rhombohedral AgBiS2 (R-3m), +3.6% strain applied along the [11-20] axis by PBEsol → lattice constant c 18.17 Å, density 7.390 g/cm³, mean distance to the nearest neighbour 2.696 Å, shortest distance from Bi to its first shell of neighbours 2.823 Å, longest distance from Bi to its first shell of neighbours 2.844 Å, mean transverse strain -1.357 % [measured: unstrained AgBiS2 (matildite, P-3m1): density 6.9 g/cm³ (specific gravity of mineral); unstrained AgBiS2 (β, matildite, R-3m): a = 4.07, c = 19.06 Å]